First-principles data

Task: estimate the r2SCAN meta-GGA result for Ga2NP (P-3m1, No. 164) (4.5 GPa).
Answer: calculated electronic band gap 0.00 eV

Q: What does LDA+U give for Fe2Se3O9 (P63/m, No. 176) (+3% strain along the [0001] axis, no transverse cell relaxation) (remark: not the ground state)?
A: The calculated electronic band gap is 1.58 eV.

Task: estimate the PBE0@PBE result for MgCdSTe (R3m).
Answer: calculated electronic band gap 2.13 eV

Task: estimate the GW (G0W0 from PBE) result for Ruddlesden-Popper ZrBa2O4 (I4/mmm, No. 139).
Answer: calculated electronic band gap 4.64 eV